First-principles data

r²SCAN run on As6CsNi2O18 in Cm finished: maximum site-projected spin moment = 1.920 Bohr magnetons
PBE run on Ba3Mn2O9Rh in R3m finished: maximum site-projected spin moment = 2.503 Bohr magnetons
LDA run on C2N2NiS2, freestanding sheet finished: maximum site-projected spin moment = 0.956 Bohr magnetons
PBE run on CoCu2O4Si in I-42m finished: maximum site-projected spin moment = 2.445 Bohr magnetons
PBE+U run on BaFe3Mn4O12 in Im-3 finished: maximum site-projected spin moment = 4.260 Bohr magnetons
PBE run on Ge3NiSr2 in Pnnm finished: maximum site-projected spin moment = 0.000 Bohr magnetons
r²SCAN run on Cr2CuS4Sc in P4/mmm finished: maximum site-projected spin moment = 1.743 Bohr magnetons
r²SCAN run on Mn3O8Rh2 in Cmce finished: maximum site-projected spin moment = 3.940 Bohr magnetons
PBE run on Al4Fe4Ti3 in Immm finished: maximum site-projected spin moment = 0.040 Bohr magnetons
revPBE run on NbZr2Mo3N6 in P3m1 (remark: doubtful) finished: maximum site-projected spin moment = 0.526 Bohr magnetons
PBE+U run on EuNi2PbSn3 in Pnma finished: maximum site-projected spin moment = 6.730 Bohr magnetons
PBE+U run on Hg3O14V5 in P31m finished: maximum site-projected spin moment = 0.070 Bohr magnetons